Calculated properties

According to ωB97M-V//r2SCAN+rVV10, EtSH adsorbed on 4H-SiC(0001), with one H on each top Si atom (non-dissociative adsorption, θ = 1.02 nm⁻²) (remark: not checked against measurements) has an adsorbate binding energy E$_b$ (more negative = stronger binding) of -0.31 eV.
At the vdW-DF2 level, HCHO adsorbate on a clean NiSi(010) substrate, space group Pnma (No. 62, standard setting), b shortest (non-dissociative adsorption, θ = 0.89 nm⁻²) (remark: not checked against measurements; the thin slab distorts; the surface is metastable, as it has a lower form) shows an adsorbate binding energy E$_b$ (more negative = stronger binding) of -1.96 eV.
According to HSE06-D3//r2SCAN+rVV10, SiH3(NEt2) adsorbed on hydroxylated monoclinic ZrO2(-111), with 4.5 bridging OH per nm² (non-dissociative adsorption, θ = 0.75 nm⁻²) (remark: not checked against measurements; a bond of the surface opens) has an adsorbate binding energy E$_b$ (more negative = stronger binding) of -2.27 eV.
At the rev-vdW-DF2 level, SiO adsorbed on Rh(211) (remark: this method missed its lab check) shows an adsorption energy ΔE$_{ads}$ (exothermic negative) of -3.93 eV and a formation energy relative to H$_2$O(g), SiH$_4$(g) and H$_2$(g) of -2.63 eV.
At the r2SCAN+rVV10 level, MeOH adsorbed on bare rutile SnO2(110) (non-dissociative adsorption, θ = 0.78 nm⁻²) (remark: depends on the slab's thickness) shows an adsorbate binding energy E$_b$ (more negative = stronger binding) of -1.91 eV.
According to r2SCAN+rVV10//rev-vdW-DF2, further F atom added to Ir(111) with an existing F coverage of 11.6 atoms nm⁻² (supercell area of 1.03 nm²) (remark: the same calculation in rev-vdW-DF2 missed its lab check on clean surfaces) has an adsorption energy ΔE$_{ads}$ (exothermic negative) of -3.41 eV and an E$_{ads}$ − E$_{ads}$(clean surface), positive if weaker of 0.10 eV.
According to RPBE-D3//r2SCAN+rVV10, AlEt3 adsorbed on β-Si3N4(0001) with 6.0 NH2 and 6.0 NH per nm² (non-dissociative adsorption, θ = 0.67 nm⁻²) (remark: not checked against measurements; counts from the monomer, though the vapour can be largely dimers) has an adsorbate binding energy E$_b$ (more negative = stronger binding) of -1.51 eV.
At the r2SCAN+rVV10 level, HNMe2 adsorbed on fluorinated bixbyite In2O3(111), with 3.4 bridging F per nm² (coverage 0.56 per nm², intact) (remark: not checked against measurements) shows an adsorbate binding energy E$_b$ (more negative = stronger binding) of -1.60 eV.
According to rev-vdW-DF2, MoH2Cp2 adsorbed on Mo(110) precovered with 11.4 H per nm² (supercell area of 1.75 nm²) (remark: this method missed its lab check on clean surfaces; an adsorbed state may be short-lived) has an adsorption energy ΔE$_{ads}$ (exothermic negative) of -3.41 eV.
At the rev-vdW-DF2 level, AlH$_2$(C5H7O2) at the Al/Ir-terminated IrAl (110) surface (acac: acetylacetonate) (remark: this method missed its lab check; a bond is so stretched that an adsorbate may be little more than its pieces) shows an adsorption energy ΔE$_{ads}$ (exothermic negative) of -3.68 eV and an E$_f$ (vs. Al(s), CH$_4$(g), H$_2$O(g), H$_2$(g)) of 0.55 eV.
According to r2SCAN+rVV10, acetone adsorbed on amorphous Si2N2O with 1.7 NH2, 3.4 OH and 3.4 NH per nm² (non-dissociative adsorption, θ = 0.85 nm⁻²) (remark: not checked against measurements; one small patch, and a learned potential made the glass; the surface is metastable, as it has a lower form) has an adsorbate binding energy E$_b$ (more negative = stronger binding) of -1.07 eV.
According to RPA+rSE@PBEsol//r2SCAN+rVV10, AlMe3 adsorbed on α-cristobalite SiO2(101) with 4.9 OCH3 per nm² (non-dissociative adsorption, θ = 0.61 nm⁻²) (remark: not checked against measurements; counts from the monomer, though the vapour can be largely dimers; at best metastable, as a reacted form is lower in r2SCAN+rVV10) has an adsorbate binding energy E$_b$ (more negative = stronger binding) of -1.03 eV.
According to optB88-vdW//rev-vdW-DF2, AlI adsorbed on the Al/Ni-terminated NiAl(110) surface (remark: the same calculation in rev-vdW-DF2 missed its lab check) has an adsorption energy ΔE$_{ads}$ (exothermic negative) of -2.36 eV and a formation energy relative to Al(s), HI(g) and H$_2$(g) of -2.04 eV.
At the RPA+rSE@PBEsol//r2SCAN+rVV10 level, HCl adsorbed on hydroxylated bixbyite Y$_2$O$_3$(111) with 3.1 × 10¹⁴ bridging OH per cm² (non-dissociative adsorption, θ = 0.52 nm⁻²) (remark: not checked against measurements; at best metastable, as a reacted form is lower in r2SCAN+rVV10) shows an adsorbate binding energy E$_b$ (more negative = stronger binding) of -0.35 eV.
At the HSE06-D3//r2SCAN+rVV10 level, XeF2 adsorbed on bare α-Al2O3(0001) (coverage 0.73 per nm², intact) (remark: not checked against measurements; at best metastable, as a reacted form is lower in r2SCAN+rVV10) shows an adsorbate binding energy E$_b$ (more negative = stronger binding) of -1.52 eV.
According to RPBE//rev-vdW-DF2, CH$_3$ adsorbate on RuAl(100), Al-terminated (remark: the same calculation in rev-vdW-DF2 missed its lab check) has an adsorption energy ΔE$_{ads}$ (exothermic negative) of -2.03 eV and a ΔE$_{form}$ (ref. CH$_4$(g) and H$_2$(g)) of 0.34 eV.
At the HSE06-D3//r2SCAN+rVV10 level, NH$_2$ on a free-standing WSe$_2$ monolayer (non-dissociative adsorption, θ = 0.66 nm⁻²) (remark: not checked against measurements) shows an adsorbate binding energy E$_b$ (more negative = stronger binding) of -0.23 eV.
At the HSE06-D3//r2SCAN+rVV10 level, atomic F adsorbed on fluorinated hexagonal La2O3(0001), with 15.0 F per nm² (coverage of 0.83 nm⁻²) (remark: not checked against measurements; one of several forms of this termination; the surface is metastable, as it has a lower form; a bond of the surface opens) shows an adsorbate binding energy E$_b$ (more negative = stronger binding) of -2.63 eV and an adsorption energy relative to ½ F$_2$ of -1.86 eV.
According to r2SCAN+rVV10, atomic F adsorbed on bare anatase TiO2(001) (coverage of 0.78 nm⁻²) (remark: not checked against measurements; the real surface's reconstruction is left out; a bond of the surface opens) has an adsorbate binding energy E$_b$ (more negative = stronger binding) of -3.12 eV and an adsorption energy relative to ½ F$_2$ of -2.26 eV.
At the RPBE-D3//r2SCAN+rVV10 level, atomic Cl adsorbed on AlN(0001) where three quarters of the top Al atoms bear OH and one quarter bear H$_2$O (coverage of 1.00 nm⁻²) (remark: not checked against measurements; the slab has an unscreened polarization field; the surface is metastable, as it has a lower form; a bond of the surface opens) shows an adsorbate binding energy E$_b$ (more negative = stronger binding) of -0.73 eV and an adsorption energy relative to ½ Cl$_2$ of 0.56 eV.
At the vdW-DF2 level, MeSH adsorbed on TiN(111), with a full layer of NH in the places of the next N (coverage 1.08 per nm², intact) (remark: not checked against measurements; an idealized termination) shows an adsorbate binding energy E$_b$ (more negative = stronger binding) of -0.29 eV.
At the r2SCAN+rVV10 level, Co(CO)$_3$(NO) adsorbate on a bare silicon (100) substrate, p(2×2) buckled-dimer surface (non-dissociative adsorption, θ = 0.85 nm⁻²) (remark: this method missed its lab check) shows an adsorbate binding energy E$_b$ (more negative = stronger binding) of -2.54 eV.
At the rev-vdW-DF2//r2SCAN+rVV10 level, MeOH adsorbed on aminated monoclinic HfO2(001), with 3.8 bridging NH2 and 3.8 bridging OH per nm² (non-dissociative adsorption, θ = 0.95 nm⁻²) (remark: not checked against measurements; the surface is metastable, as it has a lower form) shows an adsorbate binding energy E$_b$ (more negative = stronger binding) of -0.88 eV.
According to RPBE-D3//r2SCAN+rVV10, adsorbed HCHO on the Si$_{0.5}$Ge$_{0.5}$(100)-2×1 surface with singly H-terminated dimers (one H per dimer atom) (non-dissociative adsorption, θ = 0.82 nm⁻²) (remark: not checked against measurements; one random arrangement of the alloy; at best metastable, as a reacted form is lower in r2SCAN+rVV10) has an adsorbate binding energy E$_b$ (more negative = stronger binding) of -0.21 eV.
At the rev-vdW-DF2//r2SCAN+rVV10 level, PH$_3$ adsorbed on Cl-terminated Ge(100)-(2×1) with one Cl per dimer atom (non-dissociative adsorption, θ = 0.78 nm⁻²) (remark: not checked against measurements) shows an adsorbate binding energy E$_b$ (more negative = stronger binding) of -0.14 eV.
At the r2SCAN+rVV10//rev-vdW-DF2 level, cyclo[CH2CH2CH2CHCH] adsorbed on Si-terminated Mo3Si(110) (remark: the same calculation in rev-vdW-DF2 missed its lab check) shows an adsorption energy ΔE$_{ads}$ (exothermic negative) of -0.91 eV and a ΔE$_{form}$ (ref. CH$_4$(g) and H$_2$(g)) of 4.51 eV.
According to r2SCAN+rVV10//rev-vdW-DF2, chd adsorbed on Si-terminated tetragonal MoSi2(112) (chd: 1,3-cyclohexadiene) (remark: the same calculation in rev-vdW-DF2 missed its lab check) has an adsorption energy ΔE$_{ads}$ (exothermic negative) of -2.14 eV and a ΔE$_{form}$ (ref. CH$_4$(g) and H$_2$(g)) of 5.26 eV.
According to optB88-vdW//rev-vdW-DF2, C$_2$H$_2$ adsorbate on Mo$_5$Si$_3$(110), Si-terminated (remark: the same calculation in rev-vdW-DF2 missed its lab check) has an adsorption energy ΔE$_{ads}$ (exothermic negative) of -2.65 eV and a ΔE$_{form}$ (ref. CH$_4$(g) and H$_2$(g)) of 1.78 eV.
At the ωB97M-V//r2SCAN+rVV10 level, N2H4 adsorbed on hydroxylated wurtzite ZnO(10-10), with 3.0 terminal OH, 3.0 bridging OH and 3.0 H2O per nm² (coverage 0.75 per nm², intact) (remark: not checked against measurements) shows an adsorbate binding energy E$_b$ (more negative = stronger binding) of -0.67 eV.
According to RPBE//rev-vdW-DF2, AlHCl2 adsorbed on Ru(0001) (remark: the same calculation in rev-vdW-DF2 missed its lab check) has an adsorption energy ΔE$_{ads}$ (exothermic negative) of -2.04 eV and a formation energy relative to Al(s), HCl(g) and H$_2$(g) of -3.66 eV.
At the rev-vdW-DF2 level, the Si-terminated HfSi(210) slab with H$_2$O adsorbed (bulk axes b < c < a) (remark: this method missed its lab check) shows an adsorption energy ΔE$_{ads}$ (exothermic negative) of -0.97 eV.